Calculated properties

Compound; System; Method; Remark; ε(+4/+3) − E_VBM, a-InGaZnO₄ [eV]
W_Ga-H complex near the a-SiO₂/a-InGaZnO₄ interface; 0.3 Å into the amorphous InGaZnO4 from interface 1; DFT (r2SCAN); "one site in one model; the glass itself may hold the carrier; the passivant doesn't stay bonded at the defect; an unsure charge correction; its depth differs with its charge; not checked against measurements"; 0.97